Computed values

Q: What does DFT (r2SCAN) give for Ti2ZrZn (space group #99)?
A: The bulk resistivity at room temperature is 60.1 μΩ cm.

Q: What does DFT (PBEsol) give for NaAgAu2Se2 (space group C2/m) (remark: without LO-TO splitting)?
A: The maximum zone-center phonon frequency (no LO-TO splitting) is 244 cm-1.

Q: What does HSE12s give for HfSSe (space group #156)?
A: The calculated minimum direct band gap is 2.459 eV.

Q: What does MACE-MPA-0+D3(BJ) (machine-learned potential) give for Ba2TlO3Br (space group P4/nmm)?
A: The formation energy per atom is -2.14 eV/atom.

Q: What does DFT (r2SCAN) give for scandium oxysulfide (space group #164) (uniaxial [0001] strain of -4.5%)?
A: The average strain perpendicular to the loading direction is 1.365 %.

Task: estimate the DFT (r2SCAN) result for RbAgTe (space group P-6m2).
Answer: effective mass of electrons 0.10 m0

Q: What does r2SCAN+SOC give for BaSnS3 (space group #12) (remark: doubtful)?
A: The hole eff. mass (directional harmonic avg.) is 0.647 m0.

Q: What does r2SCAN+SOC give for InGa5B2Sb8 (space group R3m)?
A: The average volume per atom is 26.9 Å³/atom.

Q: What does PBEsol+D3(BJ) give for ZnGaAlS4 (space group #82) (remark: doubtful: it includes the strain energy of another functional's geometry)?
A: The formation energy per atom is -0.95 eV/atom.

Task: estimate the DFT (r2SCAN) result for LiSr2NS (space group #123) (at the lattice parameters of LiCa2NS).
Answer: electronic density of states near the Fermi level (within about 0.2 eV) 0.054 states/eV per atom

Q: What does N12 give for AgPbSeF (space group #129)?
A: The lowest zone-centre optic mode frequency (negative when imaginary) is 38.90 cm-1, the mean high-frequency relative permittivity is 9.988 and the long-wavelength refractive index n∞ averaged over polarisation directions is 3.160.

Task: estimate the HSE03 result for CrRh2Sn (space group I4/mmm) (-1% uniaxial strain along [110]).
Answer: average volume per atom 15.1 Å³/atom